Calculated properties

With r²SCAN+rVV10, we obtain for Gd₄Al₄O₁₁ [Pm] a mass per unit volume of 7.42 g/cc, a formation energy with respect to competing phases of 75 meV/atom and a cohesive energy (E_coh) of 6.82 eV per atom. Calculations on Zr₉Cr₄Fe [P6₃/mmc] with r²SCAN yield a mass per unit volume of 6.40 g/cc, a formation energy with respect to competing phases of 78 meV/atom, a cohesive energy (E_coh) of 4.93 eV per atom and a density of states at the Fermi energy of 0.75 per eV per atom.